Calculated properties

1. Ga dangling bond (backed by three As) with Mg in place of the Ga near the interface of Al2O3 on In0.5Ga0.5As(110), in In0.5Ga0.5As, 0.8 Å from interface 2 (lower (110) face of In0.5Ga0.5As, against Al2O3): hybrid DFT (HSE06) (remark: one site in one model; a hybrid's energy for a metal is a doubtful reference; not checked against measurements) passivation reaction energy (negative if exothermic) exchanging atoms with hcp Mg and α-Ga (Fermi level at mid-gap of In0.5Ga0.5As) -0.28 eV